monoclinic GeO$_{6}$Si$_{2}$ (space group C2/c) by r2SCAN → compression modulus 25 GPa
tetragonal barium lanthanum hydride BaLa$_{2}$H$_{7}$ (space group I4/mmm) by r2SCAN → compression modulus 53 GPa
monoclinic B$_{2}$Mg$_{2}$O$_{5}$ by r2SCAN → compression modulus 130 GPa
Magnéli phase O$_{9}$V$_{5}$ (space group P-1) by r2SCAN+U+rVV10 → compression modulus 200 GPa
LiCuF2 (space group R-3m) by r2SCAN → compression modulus 65 GPa
monoclinic lithium cobalt titanium oxide Li$_{3}$Co$_{3}$Ti$_{6}$O$_{16}$ (space group P2$_{1}$) by r2SCAN → compression modulus 141 GPa
monoclinic B$_{3}$O$_{6}$Sb (space group C2) by r2SCAN+rVV10 → compression modulus 63 GPa
orthorhombic cobalt ruthenium oxide CoRuO$_{4}$ (space group Cmmm) by r2SCAN → compression modulus 273 GPa
hexagonal gold gallium oxide AuGaO$_{2}$ (space group P6$_{3}$/mmc) by r2SCAN → compression modulus 179 GPa
tetragonal lanthanum copper oxide La$_{4}$Cu$_{2}$O (space group I4/mmm) by r2SCAN → compression modulus 63 GPa
monoclinic ordered AgGaSe$_{1.5}$S$_{0.5}$ (space group C2) by r2SCAN → compression modulus 52 GPa
Na2SnAs2S6 (space group P-3) by r2SCAN+rVV10 → compression modulus 38 GPa
BaCa2O3 (space group P-3m1) by r2SCAN → compression modulus 98 GPa
cubic sodium barium iodide Na$_{6}$BaI$_{8}$ (space group Fm-3m) by r2SCAN+rVV10 → compression modulus 16 GPa
FeCoB2 (space group Pmc21) by r2SCAN → compression modulus 278 GPa
orthorhombic Rh$_{2}$Sn intermetallic (space group Pnma) by r2SCAN → compression modulus 198 GPa
tetragonal ordered Mg$_{0.5}$Cd$_{0.5}$Se (space group P-4m2) by r2SCAN+rVV10 → compression modulus 52 GPa
orthorhombic ordered MgTe$_{0.8}$S$_{0.2}$ (space group Immm) by r2SCAN → compression modulus 53 GPa
Li3FeIn2O6 (space group C2/m) by r2SCAN+U → compression modulus 111 GPa
Sc4Te5Se (space group C2/m) by r2SCAN → compression modulus 39 GPa
rhombohedral lead tin telluride Pb$_{4}$SnTe$_{5}$ (space group R-3m) by r2SCAN+rVV10 → compression modulus 45 GPa
AlC$_{3}$Ta$_{4}$ MAX phase by r2SCAN → compression modulus 249 GPa; vs experimental value: bulk modulus 260 GPa
cubic strontium copper tin oxide SrCu$_{3}$Sn$_{4}$O$_{12}$ (space group Im-3) by r2SCAN+U → compression modulus 199 GPa
monoclinic La$_{2}$Rh$_{2}$Sn intermetallic (space group C2/c) by r2SCAN → compression modulus 92 GPa